Simulation summary

## ScY<sub>5</sub> [Cm]
r2SCAN results
EFG V<sub>zz</sub> (Sc): -0.35 ×10²¹ V/m²
electric field gradient asymmetry η at the scandium nucleus: 0.71
absolute value of eQV_zz/h at the scandium nucleus: 1.85 MHz
highest ν<sub>NQR</sub>(Sc): 0.375 MHz

## F<sub>5</sub>IrSr [C2/c]
r2SCAN results
number of 5d electrons per iridium atom in filled states: 6.9
occupied Ir 5d band centre relative to the VBM: -2.07 eV
number of 2p electrons per fluorine atom in filled states: 5.6
occupied F 2p band centre relative to the VBM: -5.24 eV

## Fe<sub>2</sub>Si<sub>4</sub>Zr<sub>3</sub> [C2/m]
r2SCAN results
C<sub>46</sub>: 0.7 GPa

## Cl<sub>2</sub>I<sub>4</sub>Rb<sub>2</sub>U [C2/m]
HSE06 results
theoretical energy band gap: 2.46 eV